First-principles data

| Compound | Symmetry | System | Functional | Seebeck coefficient S at T = 900 K and doping concentration 1e+18 cm⁻³ [μV/K] | Seebeck coefficient S at T = 900 K and doping concentration 1e+19 cm⁻³ [μV/K] | Seebeck coefficient S at T = 900 K and doping concentration 1e+20 cm⁻³ [μV/K] | Seebeck coefficient S at T = 900 K and doping concentration 1e+21 cm⁻³ [μV/K] |
|---|---|---|---|---|---|---|---|
| InMo3Se3 | P6_3/m | conduction electrons | HSE06+SOC | -1 | -1 | -2 | -26 |